[OFR2] Ga4NSb3 [#25]: mean density of states in a window of roughly ±0.2 eV centred on EF = 0.099 states/eV per atom